DFT results

* rhombohedral NbAlCSi in R3m, #160, neutral Si vacancy, 28-atom cell: DFT (PBEsol) average nearest-neighbor outward relaxation at the defect site -0.030 Å, maximum atomic displacement in the host lattice 0.135 Å
* CdHg3Se4 in P-42m, neutral Hg vacancy (site 2 of 2), under -0.5% of biaxial strain in the (001) plane, 32-atom cell: DFT (PBEsol) average nearest-neighbor outward relaxation at the defect site -0.275 Å, maximum atomic displacement in the host lattice 0.276 Å
* monoclinic ordered Ge1.5Si1.5N4 in Pm, #6, neutral Si vacancy (site 2 of 3), 28-atom cell: DFT (PBEsol) average nearest-neighbor outward relaxation at the defect site 0.160 Å, maximum atomic displacement in the host lattice 0.228 Å
* tetragonal NiRhAs in P4/nmm, #129, neutral As-on-Ni antisite defect, 24-atom cell: DFT (PBEsol) average nearest-neighbor outward relaxation at the defect site 0.049 Å, maximum atomic displacement in the host lattice 0.241 Å
* WMoN2 in Pmm2, neutral W vacancy, 32-atom cell: DFT-LDA average nearest-neighbor outward relaxation at the defect site 0.063 Å, maximum atomic displacement in the host lattice 0.095 Å
* rhombohedral Ga4C in R-3m, #166, neutral C vacancy (4-fold site), 30-atom cell: DFT (PBE) average nearest-neighbor outward relaxation at the defect site 1.141 Å, maximum atomic displacement in the host lattice 1.365 Å
* trigonal Si6CGe5 in P3m1, #156, neutral Ge-on-Si antisite defect (site 2 of 6), 36-atom cell: DFT (PBE) average nearest-neighbor outward relaxation at the defect site 0.043 Å, maximum atomic displacement in the host lattice 0.049 Å